DFT results

According to rev-vdW-DF2, AlGaSeS (space group P3m1, trigonal) has a formation energy of -0.78 eV per atom.
According to DFT-r2SCAN, MnCoZn2 (space group P4/mmm) has a formation energy of -0.12 eV per atom.
At the SevenNet-0+D3(BJ) (machine-learned potential) level, YLuTa2S8 (space group P2/m) (1 + 1 superlattice) shows a volume of 21.9 Å³ per atom.
According to DFT-HSE06, YLuLa6O2 (space group P4/mmm) (1 + 1 superlattice) has a volume of 27.9 Å³ per atom.
According to rSCAN, CuAgSc2S4 (space group I-4) (1 + 1 superlattice) has an electron effective mass of 0.93 electron masses.
According to PBEsol+D3(BJ), a two-dimensional structure of GaTeSiAs (two layers, turned 180°, Te over Si) (remark: doubtful) has an electron affinity of 4.63 eV.
At the PBEsol+DMFT level, BiFe2Sr2AsN (space group Cm, monoclinic) (1 + 1 superlattice) (remark: not the ground state) shows a computed band gap of 0.00 eV.
According to DFT-r2SCAN, L10 NiFe (space group P4/mmm) has a density of states within about 0.4 eV of the Fermi level of 0.623 states/eV per atom, a spin polarisation near the Fermi level of -57.16 %, a shear modulus (Hill average) of 80.16 GPa, a Young's modulus (Hill average) of 211.2 GPa, an elastic constant C11 of 343.3 GPa and an elastic constant C12 of 71.71 GPa.
According to DFT-r2SCAN, AlGaTe2 (space group P4/mmm) (3 + 3 superlattice) has a density of 5.798 g/cm³, a mean distance to the nearest neighbour of 2.848 Å, a lattice constant a of 4.149 Å, a lattice constant c of 17.56 Å, a mean distance from Ga to its 6 nearest neighbours of 2.956 Å and a mean distance from Al to its 6 nearest neighbours of 2.911 Å.
At the DFT-PBEsol level, Nb2KCsN4 (space group F-43m, cubic) (remark: doubtful) shows a hole mass (harmonic mean over directions) of 0.472 m_e.
According to MACE-MPA-0 (machine-learned potential), Mn2WCrO8 (space group C2/m, monoclinic) (2 + 2 superlattice) has a shear modulus (Hill average) of 24.96 GPa, a Young's modulus (Hill average) of 63.00 GPa, a Poisson's ratio (Hill average) of 0.262, a longitudinal speed of sound in a polycrystal of 4.159 km/s, a transverse speed of sound in a polycrystal of 2.361 km/s and an elastic Debye temperature of 319.4 K.
According to PET-MAD-S 1.6 (machine-learned potential), TiNbW2C3 (space group P2/m) (2 + 2 superlattice) has a volume of 11.5 Å³ per atom.
According to r2SCAN+rVV10, Co2Ir4FeMn (space group Pmmm, orthorhombic) (2 + 2 superlattice) (remark: not the ground state; doubtful) has a magnetic moment of 1.02 μB per atom.
According to DFT-PBEsol, Pb3In3Ir4 (space group P2/c, monoclinic) (2 + 2 superlattice) has a bulk modulus of 132 GPa.
According to r2SCAN+rVV10+SOC, a two-dimensional structure of PbAt2 (two layers, parallel, At over a deeper At) has an electron affinity of 4.29 eV.
According to SevenNet-0 (machine-learned potential), PtNiGe4 (space group P21212, orthorhombic) (2 + 2 superlattice) (remark: doubtful: it relaxed to a cell whose proportions differ from the given one's by over 8%) has a volume of 17.4 Å³ per atom.